DFT results

At the rev-vdW-DF2 level, the band of the Si-C stretch of CH bonded to C and Si (mixed with the motion of the slab's own bonds; 2 modes per cell) at the reacting site after the step C2H2(g) → C2H2* (at the two atoms of one dimer (bare Si and bare Si)) on otherwise H-covered Si(001)-2×1 (2.4 nm² cell) (remark: not checked against measurements; the product may have lower forms) shows an infrared band strength per cell for out-of-plane polarisation of 4.8 km/mol.

According to DFT (PBEsol), the band of the wag of CH2 bonded to two C (one mode per cell) at the reacting site after the step O-H* + Si(nPr)Cl3 → O-Si(nPr)Cl2* + HCl on α-cristobalite SiO2(101) surface with 4.9 single silanol groups per nm² (cell area 1.6 nm²) (remark: not checked against measurements; the product may have lower forms; rough, from few k-points) has an IR band intensity per simulation cell (sum over both field directions parallel to the surface) of 4.4 km/mol.

At the rev-vdW-DF2 level, the band of the umbrella of CH3 bonded to Si (2 modes per cell) at the reacting site after the step N-H* + SiMe3Cl → N-SiMe2Cl* + CH4 on β-Si3N4(0001) with 6.0 NH2/nm² and 6.0 NH/nm² (cell area 1.5 nm²) (remark: not checked against measurements; the product may have lower forms) shows an infrared band strength per cell for out-of-plane polarisation of 11 km/mol.